DFT results

- bare a-Al2O3 slab, reaction Al(Me2amd)2* + H(Me2amd)(g) → Al(Me2amd)3* + H* (on O) (Me2amd = N,N'-dimethylacetamidinate) at a top Al atom (originally bonded to 3 O), 1.11 nm² cell: ωB97M-V//r2SCAN+rVV10 (remark: not checked against measurements; a state may be metastable; crowded by its periodic images; one patch of a glass that a learned potential made) reaction energy ΔE for taking up the ligand -0.70 eV
- α-AlF3(01-12) with one added AlF3 unit, reaction Al(CO)* + CO(g) → Al(CO)2* at the added Al atom (originally bonded to 5 F), 1.92 nm² cell: r2SCAN+rVV10 (remark: not checked against measurements; a state may be metastable) reaction energy ΔE for taking up the ligand -0.26 eV
- HfF4(100), reaction Hf(Me2amd)* + F* + H(Me2amd)(g) → Hf(Me2amd)2* + HF(g) (Me2amd = N,N'-dimethylacetamidinate) at a top Hf atom (originally bonded to 6 F), 1.52 nm² cell: r2SCAN+rVV10 (remark: not checked against measurements; a state may be metastable) reaction energy ΔE for taking up the ligand 0.21 eV
- fluorinated wurtzite ZnO(10-10) with 11.9 F/nm², reaction Zn* + TMEDA(g) → Zn(TMEDA)* (TMEDA = tetramethylethylenediamine) at a top Zn atom (originally bonded to 4 F and 1 O), 1.34 nm² cell: r2SCAN+rVV10 (remark: not checked against measurements; a state may be metastable; the surface is metastable, as it has a lower form) reaction energy ΔE for taking up the ligand -2.21 eV
- non-crystalline HfF4, reaction Hf(CH3)2* + F* + Al(CH3)3(g) → Hf(CH3)3* + AlF(CH3)2(g) at a top Hf atom (originally bonded to 6 F), 1.39 nm² cell: r2SCAN+rVV10 (remark: not checked against measurements; one site of one small amorphous model) reaction energy ΔE for taking up the ligand 0.72 eV
- β-ZrF4(-111), reaction ZrCl2* + F* + HCl(g) → ZrCl3* + HF(g) at a top Zr atom (originally bonded to 6 F), 1.80 nm² cell: rev-vdW-DF2//r2SCAN+rVV10 (remark: not checked against measurements; a state may be metastable) reaction energy ΔE for taking up the ligand 0.47 eV
- m-HfO2(-111), clean surface, reaction Hf(SCH3)2* + CH3SH(g) → Hf(SCH3)3* + H* (on O) at a top Hf atom (originally bonded to 6 O), 1.31 nm² cell: rev-vdW-DF2//r2SCAN+rVV10 (remark: not checked against measurements; a state may be metastable) reaction energy ΔE for taking up the ligand 0.38 eV
- ZnF2(110) plus one ZnF2 unit, reaction ZnCl* + F* + HCl(g) → ZnCl2* + HF(g) at the added Zn atom (originally bonded to 5 F), 1.65 nm² cell: r2SCAN+rVV10 (remark: not checked against measurements) reaction energy ΔE for taking up the ligand -0.32 eV
- GaF3(01-12) at its sixfold site, reaction Ga* + F* + Hacac(g) → Ga(acac)* + HF(g) at a top Ga atom (originally bonded to 6 F), 2.01 nm² cell: rev-vdW-DF2//r2SCAN+rVV10 (remark: not checked against measurements) reaction energy ΔE for taking up the ligand -1.01 eV
- fluorinated m-ZrO2(-111) with 18.0 F/nm², reaction ZrBr* + F* + SiBr4(g) → ZrBr2* + SiFBr3(g) at a top Zr atom (originally bonded to already come out onto the surface, 6.4 Å from its site, and has 6 F), in a rebuilt form of the surface, 1.33 nm² cell: HSE06-D3(BJ)//r2SCAN+rVV10 (remark: not checked against measurements; a state may be metastable; the surface has many rebuilt forms, and lower ones may exist; the surface is metastable, as it has a lower form) reaction energy ΔE for taking up the ligand -0.30 eV
- fluorinated beta-Ga2O3(010), 11.6 F/nm², reaction Ga* + F* + Hhfac(g) → Ga(hfac)* + HF(g) at a top Ga atom (originally bonded to 3 F and 2 O), 1.37 nm² cell: HSE06-D3(BJ)//r2SCAN+rVV10 (remark: not checked against measurements; a state may be metastable; the surface is metastable, as it has a lower form) reaction energy ΔE for taking up the ligand -0.59 eV
- amorphous SiO2 (4.1 F nm⁻²), reaction Si* + F* + HNMe2(g) → Si(NMe2)* + HF(g) at a top Si atom (originally bonded to 3 O and 1 F), 1.45 nm² cell: r2SCAN+rVV10 (remark: not checked against measurements; a state may be metastable; one patch of a glass that a learned potential made) reaction energy ΔE for taking up the ligand 0.76 eV
- non-crystalline AlOF, reaction Al* + F* + HCOOH(g) → Al(HCOO)* + HF(g) at a top Al atom (originally bonded to 4 F and 2 O), in a rebuilt form of the surface, 1.39 nm² cell: HSE06-D3(BJ)//r2SCAN+rVV10 (remark: not checked against measurements; one site of one small amorphous model) reaction energy ΔE for taking up the ligand -0.76 eV